Computed values

Crystal & Symmetry & Method & Result \\
\hline
C11H9NO2Se & P-1 & r²SCAN+rVV10 & avg. Bader vol. (C) 11.2 Å³; avg. Bader vol. (H) 6.1 Å³; avg. Bader vol. (O) 19.3 Å³; avg. Bader vol. (N) 16.4 Å³; avg. Bader vol. (Se) 11.6 Å³ \\
UAcLiO$_5$ & C2/c & r2SCAN meta-GGA & avg. Bader vol. (Li) 3.2 Å³; avg. Bader vol. (Ac) 22.8 Å³; avg. Bader vol. (U) 14.1 Å³; avg. Bader vol. (O) 16.0 Å³ \\
Ga$_{13}$Mg$_3$ & Amm2 & r2SCAN meta-GGA & avg. Bader vol. (Mg) 6.5 Å³; avg. Bader vol. (Ga) 20.6 Å³ \\
Ba$_4$NaSb$_3$O$_{12}$ & Im$\bar{3}$m & r2SCAN meta-GGA & avg. Bader vol. (Na) 7.1 Å³; avg. Bader vol. (Ba) 22.2 Å³; avg. Bader vol. (Sb) 9.0 Å³; avg. Bader vol. (O) 13.6 Å³ \\
In$_2$Mg$_2$LaBa & P$\bar{3}$m1 & r2SCAN meta-GGA & avg. Bader vol. (Ba) 33.8 Å³; avg. Bader vol. (La) 26.9 Å³; avg. Bader vol. (Mg) 12.5 Å³; avg. Bader vol. (In) 53.8 Å³ \\
Sn$_4$PdIr & P4/mmm & r2SCAN meta-GGA & avg. Bader vol. (Ir) 24.2 Å³; avg. Bader vol. (Pd) 21.1 Å³; avg. Bader vol. (Sn) 21.6 Å³ \\
Zn6Ga2Al & P-1 & r2SCAN meta-GGA & avg. Bader vol. (Zn) 14.8 Å³; avg. Bader vol. (Ga) 17.7 Å³; avg. Bader vol. (Al) 13.1 Å³ \\
Pd$_6$Ba$_2$As$_3$ & P$\bar{6}$2m & r2SCAN meta-GGA & avg. Bader vol. (Ba) 24.0 Å³; avg. Bader vol. (Pd) 19.8 Å³; avg. Bader vol. (As) 20.4 Å³ \\
Ag2CuSb & P4/mmm & r2SCAN meta-GGA & avg. Bader vol. (Ag) 17.4 Å³; avg. Bader vol. (Cu) 13.9 Å³; avg. Bader vol. (Sb) 22.3 Å³ \\
VMn2Ru & F-43m & r2SCAN meta-GGA & avg. Bader vol. (V) 10.6 Å³; avg. Bader vol. (Mn) 12.3 Å³; avg. Bader vol. (Ru) 19.4 Å³ \\
Bi$_3$TlO$_4$Br$_2$ & Amm2 & r2SCAN meta-GGA & avg. Bader vol. (Tl) 26.9 Å³; avg. Bader vol. (Bi) 21.0 Å³; avg. Bader vol. (O) 13.7 Å³; avg. Bader vol. (Br) 34.3 Å³ \\
GaAlO3 & R32 & r2SCAN meta-GGA & avg. Bader vol. (Ga) 6.9 Å³; avg. Bader vol. (Al) 3.2 Å³; avg. Bader vol. (O) 11.7 Å³ \\
CoMn$_4$Hf$_5$ & P4/mmm & r2SCAN meta-GGA & avg. Bader vol. (Hf) 15.3 Å³; avg. Bader vol. (Mn) 17.9 Å³; avg. Bader vol. (Co) 17.6 Å³ \\
La$_{10}$Ge$_3$Bi$_3$ & P$\bar{6}$2m & r2SCAN meta-GGA & avg. Bader vol. (La) 28.2 Å³; avg. Bader vol. (Ge) 37.0 Å³; avg. Bader vol. (Bi) 41.5 Å³ \\
Au$_3$La$_2$ & R$\bar{3}$m & r2SCAN meta-GGA & avg. Bader vol. (La) 23.3 Å³; avg. Bader vol. (Au) 29.1 Å³ \\
AgPdSrAs$_2$ & P4/nmm & r2SCAN meta-GGA & avg. Bader vol. (Sr) 18.8 Å³; avg. Bader vol. (Pd) 19.9 Å³; avg. Bader vol. (Ag) 20.8 Å³; avg. Bader vol. (As) 22.9 Å³ \\
Pu$_2$FrCl$_7$ & Cmmm & r²SCAN+U & avg. Bader vol. (Fr) 45.2 Å³; avg. Bader vol. (Pu) 19.9 Å³; avg. Bader vol. (Cl) 33.1 Å³ \\
Zn$_2$PdRh & P4/mmm & r2SCAN meta-GGA & avg. Bader vol. (Rh) 16.3 Å³; avg. Bader vol. (Pd) 16.5 Å³; avg. Bader vol. (Zn) 10.8 Å³ \\
Sr2Pd4AlSn3 & P-4m2 & r2SCAN meta-GGA & avg. Bader vol. (Sr) 19.3 Å³; avg. Bader vol. (Pd) 25.3 Å³; avg. Bader vol. (Al) 13.1 Å³; avg. Bader vol. (Sn) 23.9 Å³ \\
GaCoZr & P$\bar{6}$2m & r2SCAN meta-GGA & avg. Bader vol. (Zr) 14.2 Å³; avg. Bader vol. (Co) 15.9 Å³; avg. Bader vol. (Ga) 17.7 Å³ \\
Ru$_2$Y$_2$Ge$_2$C & C2/m & r2SCAN meta-GGA & avg. Bader vol. (Y) 15.3 Å³; avg. Bader vol. (Ru) 19.1 Å³; avg. Bader vol. (Ge) 20.4 Å³; avg. Bader vol. (C) 12.7 Å³ \\
ZrTiB4 & Immm & r2SCAN meta-GGA & avg. Bader vol. (Zr) 11.2 Å³; avg. Bader vol. (Ti) 9.0 Å³; avg. Bader vol. (B) 9.1 Å³ \\
Ru$_3$Ta$_2$Y & P4/mmm & r2SCAN meta-GGA & avg. Bader vol. (Y) 15.1 Å³; avg. Bader vol. (Ta) 13.2 Å³; avg. Bader vol. (Ru) 20.6 Å³ \\
Hg(PF6)I & P1 & r²SCAN+rVV10 & avg. Bader vol. (Hg) 23.3 Å³; avg. Bader vol. (P) 2.2 Å³; avg. Bader vol. (I) 41.5 Å³; avg. Bader vol. (F) 14.2 Å³ \\